DFT results

## Cu7Ag2NiPt2 in Pmm2, +2% biaxial strain in the (001) plane, other dimensions held
r²SCAN results
calculated VBM–CBM gap: 0.00 eV

## ZrSiGe2 in P-4m2
SevenNet-l3i5 (machine-learned potential) results
remark: doubtful: it relaxed to a cell whose proportions differ from the given one's by over 8%
E_f: 0.22 eV atom⁻¹

## B4 MgSe
PBEsol results
lowest zone-center optical phonon frequency (negative if imaginary): 53.71 cm^-1
ε_∞ (isotropic average): 4.725
experiment: MgSe (rock salt, Fm-3m): electronic permittivity 5.9

## AlGa2InSb4 in R3m, -2% uniaxial strain along [11-20]
LDA results
cell volume per atom: 29.1 Å^3/atom

## Pt6Mo2W in C2/m, -1.6% uniaxial strain along [001]
PBEsol results
cell volume per atom: 14.8 Å^3/atom

## alpha-Si3N4, +3% biaxial strain in the (11-20) plane, other dimensions held
PBEsol results
average nearest-neighbour interatomic distance: 1.762 angstrom
shortest Si nearest-neighbour distance: 1.751 angstrom
maximum first-shell bond length around silicon: 1.792 angstrom

## rutile-type CaCl2
SCAN results
calculated VBM–CBM gap: 5.93 eV
experiment: CaCl2 (Pnnm): band gap 10.5 eV (single crystal, XPS and quantum yield)

## Zn4TeSe2S in P-42m
PBEsol results
remark: doubtful
ε_∞ (isotropic average): 7.737
orientationally averaged refractive index in the long-wavelength limit: 2.781

## CoMn2PO7 in Cm
r²SCAN results
magnetic moment per atom: 0.00 μ_B/atom

## HgCd2MgTe4 in Cm
HSE06+D3(BJ) results
calculated minimum direct band gap: 1.520 eV

## Pt3NiAl4 in R3, +1% biaxial strain in the (0001) plane
EAM (force field) results
remark: without LO-TO splitting
highest-frequency Γ mode without LO–TO splitting: 316 cm^-1

## rock-salt CaSe in Fm-3m, -0.75% uniaxial strain along [110]
PBEsol results
hole effective mass (harmonic mean over directions): 0.376 m₀
strain energy: 0.364 meV atom⁻¹
longitudinal stress in uniaxial tension (+) or compression (−): -0.586 GPa